Relaxed structures from a DFT study of V on B's site at the perfect screw dislocation in BN (F-43m)

They can include metastable forms and reference structures, such as a clean host or a free molecule. Learned potentials proposed many of the starting structures, and made any amorphous part.

The defect in the dipole's cell (B287N288V, net moment 2 μB), relaxed in r2SCAN:
576
Lattice="13.5706 -12.5353 1.2763 13.1723 12.5353 -1.2763 0 0 10.2107" pbc="T T T"
B 9.374 6.495 -0.492
N 9.374 8.042 -0.478
N 10.878 3.884 -0.357
N 16.783 6.029 -0.351
B 18.262 6.559 -0.423
B 10.855 8.568 -0.358
N 15.317 3.928 -0.269
B 12.354 4.417 -0.314
B 16.785 4.469 -0.32
N 12.348 5.978 -0.342
B 13.821 6.516 -0.314
N 13.816 8.078 -0.293
B 15.285 8.619 -0.282
N 10.854 10.121 -0.283
N 13.874 1.821 -0.153
B 15.329 2.364 -0.186
N 15.268 10.185 -0.206
B 12.309 10.665 -0.189
N 12.474 -0.291 0.033
B 9.507 0.196 0.012
B 2.745 0.281 0.019
B 13.914 0.253 -0.015
B 16.914 -1.815 0.189
B 7.049 0.389 0.243
N 2.707 1.849 0.168
B 4.158 2.396 0.25
N 11.047 -2.398 0.257
N 8.153 -0.383 0.25
N 4.158 3.95 0.339
N 19.899 -2.39 0.436
N 9.573 -4.478 0.464
B 19.923 -3.932 0.492
B 8.084 -1.854 0.487
N 7.13 1.865 0.503
N 21.983 3.963 0.546
B 5.636 4.473 0.454
B 7.129 6.531 0.593
B 21.397 -1.935 0.707
B 21.914 2.478 0.697
B 6.573 -3.892 0.773
N 6.572 -2.331 0.819
N 21.293 -0.492 0.805
N 20.466 1.896 0.849
B 8.649 2.332 0.789
N 8.64 3.892 0.758
B 19.002 4.487 0.84
N 10.122 5.968 0.833
N 19.008 6.036 0.81
N 5.087 -4.416 0.87
N 17.529 3.954 0.949
B 10.129 4.409 0.858
B 11.603 6.495 0.91
B 16.039 6.543 0.944
N 11.601 8.052 0.932
B 20.313 0.381 1.034
V 22.816 0.376 1.043
B 17.527 2.398 1.04
N 13.103 3.902 0.997
B 14.571 4.442 0.994
N 14.566 6.004 0.964
N 16.034 8.107 0.964
B 13.07 8.592 0.992
B 3.554 -1.808 1.08
N 11.662 1.796 1.079
N 16.077 1.849 1.116
B 13.119 2.337 1.08
N 13.06 10.155 1.069
B 14.514 10.701 1.111
N 25.856 -0.304 1.223
N 3.501 -0.236 1.249
N 10.291 -0.318 1.346
N 14.667 -0.265 1.303
N 18.995 -0.214 1.319
B 0.55 0.248 1.283
B 11.717 0.225 1.267
B 4.924 0.323 1.329
B 16.105 0.281 1.257
B 14.705 -1.832 1.433
N 11.835 -10.759 1.489
B 13.308 -10.205 1.487
N 13.251 -2.373 1.472
N 17.674 -2.338 1.544
B 10.299 -1.875 1.53
N 4.906 1.879 1.522
N 13.296 -8.632 1.564
B 14.767 -8.094 1.564
N 14.761 -6.53 1.59
B 11.801 -6.024 1.641
B 16.234 -5.996 1.61
N 11.796 -4.469 1.61
N 16.225 -4.433 1.587
B 13.265 -3.935 1.553
B 17.698 -3.907 1.624
B 19.136 -1.813 1.569
B 10.329 -8.098 1.707
N 10.318 -6.547 1.721
N 8.836 -2.413 1.708
B 6.366 2.411 1.704
N 19.209 -6.513 1.751
B 8.827 -3.942 1.782
N 22.747 2.088 1.803
N 6.387 3.945 1.778
N 20.697 -4.45 1.855
B 7.884 4.438 1.945
B 21.23 4.497 1.937
N 7.883 5.993 1.937
B 7.322 -5.982 1.965
N 7.327 -4.432 1.968
B 22.199 -3.949 2.025
N 22.202 -2.405 2.075
N 19.746 3.971 2.082
B 9.374 6.5 2.058
B 18.261 6.562 2.132
N 9.375 8.052 2.072
B 4.337 -3.895 2.203
B 5.788 -1.791 2.249
N 9.428 1.778 2.227
B 19.716 2.432 2.172
N 10.879 3.884 2.195
B 12.354 4.417 2.238
B 16.784 4.471 2.235
N 12.349 5.978 2.21
N 16.784 6.03 2.202
B 13.822 6.516 2.238
B 10.857 8.573 2.193
N 4.32 -2.325 2.28
B 23.678 -1.864 2.272
N 18.266 1.885 2.329
B 10.896 2.316 2.278
N 15.317 3.929 2.284
N 13.817 8.079 2.259
B 15.286 8.619 2.27
N 10.858 10.122 2.275
N 15.27 10.186 2.346
N 13.875 1.821 2.4
B 15.328 2.365 2.369
B 12.313 10.674 2.365
N 1.307 -0.265 2.52
N 5.699 -0.204 2.53
B 13.914 0.253 2.539
B 18.266 0.322 2.517
N 12.475 -0.29 2.586
N 23.736 -0.325 2.559
N 16.852 -0.237 2.589
B 9.507 0.196 2.565
B 25.115 0.227 2.572
B 2.745 0.283 2.571
N 14.071 -10.715 2.712
B 15.527 -10.17 2.744
B 12.502 -1.854 2.726
B 16.915 -1.811 2.747
N 2.708 1.851 2.719
N 15.515 -8.605 2.828
N 14.013 -4.447 2.84
B 15.48 -3.914 2.831
N 11.048 -2.396 2.81
N 15.46 -2.349 2.753
N 8.153 -0.382 2.803
B 7.049 0.39 2.795
B 4.159 2.398 2.801
B 11.079 -10.124 2.911
N 11.094 -8.589 2.93
B 12.562 -8.089 2.876
B 16.984 -8.067 2.88
N 12.551 -6.534 2.896
N 16.982 -6.508 2.908
B 14.021 -6.007 2.867
B 11.052 -3.948 2.899
N 4.159 3.952 2.891
B 9.571 -6.013 3.049
B 18.462 -5.983 2.98
N 9.573 -4.472 3.018
N 18.457 -4.422 2.957
B 19.945 -3.901 3.047
N 19.939 -2.331 2.991
B 8.084 -1.853 3.04
B 5.637 4.475 3.006
N 7.13 1.866 3.055
B 22.011 2.432 3.132
N 21.986 3.977 3.142
B 7.13 6.534 3.144
N 8.072 -6.506 3.185
B 6.573 -3.89 3.328
B 21.457 -1.844 3.289
B 8.649 2.332 3.341
N 8.64 3.893 3.31
N 5.087 -4.414 3.424
N 6.572 -2.329 3.372
N 20.491 1.903 3.376
B 10.129 4.41 3.41
B 19.001 4.492 3.4
N 10.122 5.968 3.383
N 19.007 6.041 3.368
N 21.541 -0.357 3.485
N 13.103 3.902 3.549
N 17.527 3.958 3.506
B 14.572 4.442 3.548
N 14.567 6.004 3.517
B 11.604 6.494 3.46
B 16.039 6.544 3.498
N 11.603 8.05 3.482
N 16.035 8.107 3.517
B 13.072 8.591 3.542
B 3.555 -1.808 3.632
B 20.426 0.411 3.573
N 11.662 1.796 3.632
B 13.12 2.337 3.633
B 17.524 2.402 3.597
N 13.064 10.155 3.619
N 16.075 1.851 3.672
B 14.519 10.701 3.663
N 25.878 -0.287 3.794
N 3.502 -0.235 3.801
B 11.717 0.225 3.821
B 22.905 0.202 3.794
B 0.561 0.255 3.842
B 16.105 0.283 3.815
N 10.291 -0.317 3.899
N 14.667 -0.263 3.859
N 19.076 -0.199 3.855
B 4.925 0.324 3.881
B 13.322 -10.186 4.037
N 13.252 -2.371 4.026
B 14.707 -1.83 3.988
N 11.864 -10.713 4.05
N 13.306 -8.618 4.117
B 14.772 -8.086 4.118
N 14.766 -6.523 4.143
N 16.232 -4.427 4.139
B 13.267 -3.932 4.107
N 17.69 -2.326 4.096
B 10.299 -1.874 4.084
B 19.162 -1.792 4.123
N 4.907 1.879 4.075
B 11.803 -6.018 4.197
B 16.238 -5.99 4.163
N 11.798 -4.465 4.165
B 17.708 -3.897 4.176
N 22.793 1.813 4.209
B 10.322 -8.076 4.281
N 10.32 -6.535 4.282
N 19.211 -6.509 4.303
B 8.827 -3.939 4.338
N 8.837 -2.412 4.262
B 6.366 2.411 4.257
N 6.387 3.945 4.33
N 20.701 -4.444 4.406
B 7.321 -5.975 4.529
N 7.326 -4.428 4.525
B 7.884 4.438 4.497
B 21.247 4.479 4.475
N 7.883 5.991 4.488
B 22.199 -3.947 4.576
N 22.208 -2.411 4.632
N 19.751 3.965 4.633
B 9.375 6.497 4.609
N 9.376 8.045 4.622
B 19.736 2.424 4.707
N 10.879 3.883 4.746
B 18.262 6.562 4.688
B 10.857 8.566 4.738
B 4.338 -3.894 4.756
N 4.321 -2.325 4.833
B 23.677 -1.883 4.819
B 5.789 -1.791 4.803
N 9.428 1.778 4.779
B 10.895 2.315 4.831
N 15.317 3.93 4.838
B 12.354 4.415 4.79
B 16.784 4.471 4.79
N 12.349 5.975 4.76
N 16.783 6.031 4.757
B 13.822 6.515 4.79
N 13.818 8.077 4.81
B 15.287 8.618 4.823
N 10.859 10.12 4.814
N 18.277 1.883 4.877
B 15.328 2.366 4.923
N 15.272 10.185 4.898
B 12.315 10.669 4.91
N 23.672 -0.316 5.017
N 13.874 1.822 4.954
N 1.315 -0.264 5.074
N 12.475 -0.29 5.14
N 5.7 -0.204 5.082
N 16.871 -0.235 5.134
B 9.507 0.197 5.118
B 25.103 0.225 5.101
B 2.75 0.283 5.124
B 13.915 0.254 5.093
B 18.298 0.325 5.058
N 14.081 -10.708 5.264
B 15.532 -10.167 5.297
N 15.465 -2.347 5.305
B 12.502 -1.854 5.279
B 16.924 -1.808 5.298
B 7.049 0.39 5.347
N 2.711 1.851 5.272
B 11.092 -10.201 5.411
N 15.518 -8.602 5.381
B 12.554 -8.104 5.429
B 16.986 -8.065 5.433
N 12.546 -6.543 5.449
B 14.02 -6.01 5.42
N 14.013 -4.448 5.393
B 15.483 -3.913 5.383
N 11.048 -2.395 5.364
N 8.153 -0.382 5.356
B 4.16 2.398 5.354
N 4.16 3.952 5.444
N 11.077 -8.629 5.481
N 16.984 -6.507 5.461
B 18.463 -5.982 5.532
N 18.459 -4.421 5.509
B 11.051 -3.948 5.454
N 19.943 -2.337 5.547
B 9.57 -6.013 5.607
N 9.573 -4.471 5.574
B 19.946 -3.902 5.6
B 8.084 -1.853 5.594
N 7.129 1.866 5.607
B 22.025 2.34 5.622
B 5.637 4.474 5.558
N 8.073 -6.509 5.744
N 22.006 3.91 5.657
B 7.129 6.529 5.696
B 6.573 -3.89 5.883
N 6.571 -2.329 5.927
B 21.456 -1.86 5.852
N 20.5 1.873 5.914
B 8.648 2.332 5.893
N 8.639 3.891 5.862
B 19.007 4.482 5.947
N 10.122 5.964 5.935
N 19.009 6.036 5.921
N 5.087 -4.414 5.979
B 10.128 4.408 5.962
B 11.604 6.489 6.01
N 11.604 8.04 6.028
N 21.527 -0.385 6.066
B 20.423 0.388 6.137
B 17.532 2.397 6.147
N 13.102 3.902 6.102
N 17.53 3.954 6.057
B 14.57 4.442 6.101
N 14.566 6.004 6.07
B 16.038 6.544 6.051
N 16.034 8.107 6.07
B 13.073 8.586 6.092
B 3.557 -1.808 6.185
N 11.661 1.797 6.185
N 16.08 1.85 6.223
B 13.119 2.337 6.186
N 13.066 10.15 6.166
B 14.52 10.699 6.213
N 25.866 -0.297 6.328
B 22.89 0.184 6.316
N 14.672 -0.263 6.409
N 3.506 -0.235 6.354
N 19.074 -0.21 6.411
B 11.717 0.225 6.373
B 0.56 0.251 6.386
B 4.926 0.324 6.435
B 16.114 0.282 6.364
B 14.708 -1.831 6.539
N 10.29 -0.318 6.452
N 11.868 -10.733 6.59
B 13.323 -10.194 6.585
N 13.252 -2.373 6.577
N 17.689 -2.33 6.649
B 10.298 -1.875 6.637
N 4.907 1.878 6.628
N 13.302 -8.626 6.668
B 14.77 -8.089 6.669
N 14.764 -6.526 6.695
B 11.799 -6.029 6.749
B 16.237 -5.992 6.716
N 11.796 -4.471 6.717
N 16.231 -4.429 6.691
B 13.265 -3.935 6.659
B 17.707 -3.9 6.728
B 19.162 -1.801 6.678
N 22.805 1.774 6.724
B 10.324 -8.112 6.82
N 10.318 -6.553 6.831
N 8.836 -2.413 6.816
B 6.365 2.41 6.809
N 19.21 -6.512 6.855
B 8.827 -3.941 6.892
N 6.386 3.942 6.883
N 20.7 -4.452 6.958
B 7.883 4.435 7.049
B 21.256 4.439 7.013
N 7.881 5.985 7.041
B 7.326 -5.986 7.078
N 7.326 -4.432 7.079
B 22.2 -3.962 7.128
N 22.211 -2.434 7.181
N 19.758 3.947 7.181
B 9.374 6.49 7.162
B 18.262 6.559 7.237
N 9.375 8.031 7.173
B 4.337 -3.895 7.31
N 9.427 1.778 7.332
B 19.745 2.407 7.257
N 10.878 3.883 7.3
B 12.353 4.416 7.344
B 16.784 4.469 7.34
N 12.347 5.977 7.315
N 16.783 6.029 7.308
B 13.821 6.515 7.343
B 10.86 8.549 7.283
N 10.865 10.082 7.347
N 4.32 -2.325 7.386
B 23.682 -1.908 7.353
B 5.789 -1.791 7.356
N 18.283 1.874 7.429
B 10.895 2.316 7.384
N 15.317 3.929 7.39
N 13.816 8.077 7.364
B 15.285 8.618 7.376
N 23.686 -0.348 7.502
N 13.874 1.821 7.505
B 15.329 2.365 7.473
N 15.27 10.184 7.452
B 12.32 10.655 7.456
N 1.317 -0.267 7.62
N 5.699 -0.204 7.636
B 25.112 0.21 7.631
B 13.915 0.253 7.644
B 18.3 0.316 7.613
N 12.475 -0.291 7.691
N 16.871 -0.239 7.687
B 9.506 0.196 7.67
B 2.75 0.282 7.674
N 14.081 -10.714 7.813
B 15.531 -10.17 7.849
B 12.501 -1.856 7.831
B 16.922 -1.813 7.849
N 2.708 1.849 7.825
B 11.095 -10.222 7.945
N 15.516 -8.606 7.933
N 14.01 -4.452 7.945
B 15.48 -3.916 7.935
N 11.047 -2.398 7.916
N 15.462 -2.35 7.856
N 8.153 -0.382 7.909
B 7.049 0.39 7.901
B 4.158 2.396 7.908
N 11.076 -8.647 8.03
B 12.55 -8.114 7.98
B 16.983 -8.068 7.985
N 12.543 -6.55 8.002
N 16.981 -6.51 8.013
B 14.017 -6.015 7.972
B 11.05 -3.953 8.005
N 4.157 3.949 7.996
B 18.46 -5.987 8.084
N 9.572 -4.48 8.124
N 18.455 -4.427 8.062
N 19.939 -2.349 8.098
B 8.084 -1.854 8.146
B 5.635 4.471 8.111
B 9.571 -6.029 8.154
B 19.943 -3.912 8.152
N 7.129 1.865 8.161
B 22.02 2.311 8.201
N 22.01 3.887 8.21
B 7.126 6.523 8.248
N 8.08 -6.535 8.287
B 6.573 -3.892 8.433
B 21.454 -1.881 8.392
B 8.648 2.332 8.447
N 8.639 3.891 8.416
N 5.086 -4.415 8.53
N 6.571 -2.33 8.479
N 20.506 1.855 8.481
B 10.128 4.408 8.516
B 19.005 4.479 8.493
N 10.121 5.965 8.491
N 19.009 6.032 8.468
N 21.541 -0.408 8.585
N 17.529 3.952 8.606
N 14.565 6.004 8.623
B 11.602 6.493 8.568
B 16.038 6.543 8.602
N 11.6 8.047 8.589
N 16.033 8.106 8.623
B 13.07 8.588 8.648
B 3.555 -1.808 8.738
B 20.436 0.363 8.71
N 11.661 1.796 8.737
B 13.119 2.337 8.738
B 17.53 2.395 8.696
N 13.102 3.902 8.655
B 14.571 4.442 8.652
N 13.06 10.151 8.723
B 22.923 0.12 8.787
N 16.078 1.848 8.773
B 14.515 10.699 8.768
N 25.889 -0.307 8.86
N 3.502 -0.236 8.907
B 0.566 0.246 8.931
B 11.717 0.224 8.925
B 16.108 0.279 8.913
N 10.29 -0.318 9.004
N 14.667 -0.265 8.959
N 19.075 -0.223 8.972
B 4.924 0.323 8.988
N 11.871 -10.748 9.131
B 13.321 -10.201 9.134
N 13.25 -2.375 9.129
B 14.705 -1.833 9.09
N 13.299 -8.632 9.221
B 14.767 -8.094 9.222
N 14.761 -6.53 9.248
N 16.226 -4.433 9.243
B 13.263 -3.938 9.211
N 17.681 -2.336 9.199
B 10.298 -1.876 9.188
B 19.152 -1.817 9.23
N 4.906 1.878 9.181
B 11.797 -6.034 9.3
B 16.234 -5.996 9.268
N 11.794 -4.474 9.269
B 17.7 -3.907 9.28
N 22.844 1.703 9.26
B 10.324 -8.127 9.369
N 10.317 -6.562 9.382
N 19.207 -6.517 9.408
B 8.827 -3.944 9.441
N 8.836 -2.414 9.367
B 6.365 2.41 9.363
N 6.386 3.943 9.436
N 20.692 -4.465 9.511
B 7.325 -5.989 9.621
N 7.327 -4.435 9.626
B 7.883 4.436 9.603
B 21.24 4.465 9.553
N 7.882 5.989 9.596
B 22.194 -3.976 9.677
N 22.197 -2.458 9.725
N 19.751 3.954 9.728
B 19.732 2.417 9.807
B 4.336 -3.895 9.861
N 4.319 -2.326 9.939
B 23.695 -1.951 9.883
B 5.788 -1.792 9.908
N 23.769 -0.465 9.904
N 9.428 1.778 9.885
B 10.895 2.315 9.937
N 18.275 1.875 9.978
N 1.308 -0.267 10.177
N 5.698 -0.204 10.189
N 16.855 -0.241 10.233
B 25.126 0.173 10.163
B 18.277 0.312 10.162
N 14.072 -10.718 10.369
B 15.526 -10.171 10.404
N 15.458 -2.352 10.409
B 12.501 -1.856 10.383
B 11.095 -10.242 10.493
N 15.513 -8.608 10.486
B 12.547 -8.119 10.533
B 16.981 -8.071 10.538
B 14.016 -6.017 10.525
N 14.009 -4.453 10.498
B 15.477 -3.918 10.488
N 11.07 -8.655 10.585
N 12.542 -6.552 10.554
N 16.977 -6.515 10.566
B 18.455 -5.993 10.637
N 18.444 -4.441 10.614
B 11.05 -3.952 10.556
B 9.571 -6.024 10.701
N 8.075 -6.523 10.83
